Simulation summary

## ZrO$_{2}$:La (Pca2₁, 6.25% cation-site substitution, 1.56% of O sites vacant for charge balance), coherent with the (001) plane of the polar phase at +3% biaxial strain, in its own most stable orientation, one SQS supercell (Zr$_{30}$La$_{2}$O$_{63}$)
HSE06 on r2SCAN+rVV10 geometries results
remark: not checked against measurements
top of the occupied states relative to that of the polar orthorhombic Pca2_1 film, anion-aligned: -0.02 eV
conduction-band offset relative to the polar Pca21 film (anion-aligned): 0.09 eV

## Cu(111) (clean), band of the bend of CH bonded to two C and Ru (mixed with the skeletal bend at CH bonded to two C and Cu; bend of CH bonded to two C and Cu; the 6th highest in wavenumber of 6 such; 6 modes per cell) at the reacting site after the step RuCp2 → Ru(C5H5)* + C5H5*, 0.9 nm² per periodic cell
r2SCAN+rVV10 results
remark: such values missed their lab check in r2SCAN+rVV10; the product may have lower forms
harmonic band position averaged over modes with intensities as weights: 808 cm⁻¹
harmonic frequency with H replaced by D: 649 cm⁻¹

## orthorhombic HfO$_{2}$ (space group Pca2$_{1}$, no. 29), oxygen self-interstitial neighboring an oxygen self-interstitial, charge -1, spin 1/2, about C1 symmetry, nucleus: O with 1 O at 2.01 Å and 3 Hf at 2.05 to 2.47 Å, part of the defect and with the most spin
DD-PBE0 on HSE06 geometries results
remark: this charge is never the stable one; the electron may be partly the host's own
isotropic part of the ¹⁷O hyperfine tensor: -58.8 MHz
¹⁷O dipolar hyperfine coupling T (A∥ = a$_{iso}$ + 2T): -89.1 MHz
¹⁷O quadrupole coupling constant: -8.05 MHz
Voronoi atomic spin population ρ: 0.541 electrons

## Si, substitutional rhodium, 1E20 defects/cc, defect charge -1, free-carrier scattering off
r2SCAN + T-matrix and Boltzmann transport results
remark: this method missed its lab check on dopants that give free carriers; rough, as its electronic state depends on the k-points; its structure depends on the supercell's size
average phonon-defect scattering rate at 1 THz: 3.0 ns⁻¹
average phonon-defect scattering rate at 1.5 THz: 39 ns⁻¹
average phonon-defect scattering rate at 2 THz: 600 ns⁻¹
average phonon-defect scattering rate at 3 THz: 290 ns⁻¹
average phonon-defect scattering rate at 4 THz: 160 ns⁻¹
average phonon-defect scattering rate at 6 THz: 120 ns⁻¹

## a shorted capacitor of polar (Pca21) ZrO2 (001) between W(110) electrodes, 8 cation planes thick, bcc W strained to fit the film, abrupt single-domain model, polarization counted from cubic fluorite, with 1/2 O removed and 1/2 F added for each outermost cation at its top interface, polarized toward the top interface, planes counted from the interface that the polarization points away from
r2SCAN+rVV10 results
remark: not checked against measurements
average cation Bader charge in cation layer 1: 2.45 e
average cation Bader charge in cation layer 2: 2.68 e
average cation Bader charge in cation layer 3: 2.68 e
average cation Bader charge in cation layer 4: 2.68 e
average cation Bader charge in cation layer 5: 2.68 e
average cation Bader charge in cation layer 6: 2.68 e

## GeH$_{2}$(SiH$_{3}$)-SiH$_{3}$ + H$_{2}$O$_{2}$ reaction in water (Ge–Si bond oxidation, cluster model of SiGe), multistep oxidation in 1 M etchant with 6 extra explicit solvent waters
r2SCAN-D4/SMD//B3LYP-D4 results
remark: this method missed its lab check; a lower path may exist; ωB97M-V's barriers for Ge and SiGe are far above those from measured etch rates
ΔG‡ at 25 °C (maximum rise in G from the reactants or any prior minimum): 103.8 kJ/mol
log10 of the per-bond transition state theory rate in s⁻¹ at 25 °C in 1 M etchant: -5.4

## surface reaction SiH$_{2}$I$_{2}$* → SiH$_{2}$I* + I* on silicon-terminated TaSi$_{2}$(10$\bar{1}$2) precovered with 7.9 CH$_{3}$/nm², slab cell with a surface area of 1.53 nm²
RPBE//rev-vdW-DF2 results
remark: the surface itself rearranges; an adsorbed state may be short-lived; it may split as it lands; the layer has a lower arrangement that the search missed; a lower path, on which other bonds change too, may exist; the barrier may be too low, as DFT didn't follow the whole path; the reactant is unbound in this method, so this means little
energy barrier for the surface reaction from the adsorbed initial state: 2.65 eV

## gas-phase protolysis Sc(Me-amd)Cp2 + HCOOH → Sc(Me-amd)(HCOO)Cp + CpH, Me-amd: N,N'-dimethylacetamidinate
transition-state theory with Eckart tunneling on ωB97M-V//ωB97X-D3(BJ) results
remark: this method missed its lab check on rates
common logarithm of the high-pressure limiting rate coefficient in cm³ molecule⁻¹ s⁻¹ at 100 °C: -18.4
common logarithm of the high-pressure limiting rate coefficient in cm³ molecule⁻¹ s⁻¹ at 200 °C: -17.8
common logarithm of the high-pressure limiting rate coefficient in cm³ molecule⁻¹ s⁻¹ at 300 °C: -17.3
common logarithm of the high-pressure limiting rate coefficient in cm³ molecule⁻¹ s⁻¹ at 400 °C: -16.9

## fluorinated wurtzite ZnO(10-10), with 11.9 F per nm², surface F atom (bonded to Zn; 2.4 Å below the adsorbate-free surface's top heavy atom) beside reacted SiCl4 (split into Cl3Si (on O) and Cl (on Zn)), coverage 0.75 per nm²
HSE06 ΔSCF on r2SCAN+rVV10 geometries results
remark: its lab check passed, but had no case like this; the surface is metastable, as it has a lower form; other products may be lower
F 1s binding energy (referenced to the vacuum level of the adsorbate-free surface, calibrated to one measured line): 690.92 eV

## interstitial O near the a-HfO$_{2}$/a-In$_{2}$O$_{3}$ interface, 1.7 Å into the amorphous HfO2 from interface 2, bonded to 2 In + 1 O at charge +2, bonded to 2 Hf + 1 In at charge -2
hybrid DFT (HSE06) results
remark: one site in one model; not converged with the cell's size; its depth differs with its charge; this method missed its lab check; includes rebonding
offset ΔQ of the potential energy minima in the configuration coordinate diagram, +2/0: 23.2 amu^½ Å

## NH$_{2}$ on hexagonal La$_{2}$O$_{3}$(0001) after fluorination, bearing 15.0 F per square nanometre, molecularly adsorbed at 0.83 per nm²
r2SCAN+rVV10 results
remark: one of several forms of this termination; the surface is metastable, as it has a lower form
shortest N-La bond length between adsorbate and surface: 2.68 angstrom
largest change in d(N–H) from the free to the adsorbed molecule: -0.004 angstrom

## reaction SiCH3* → CH3* + Si* on Si/Ti-terminated C54-TiSi2(131) (axes a < b < c)
r2SCAN+rVV10//rev-vdW-DF2 results
remark: not checked against measurements
energy change of the surface reaction, each species adsorbed on its own: 0.14 eV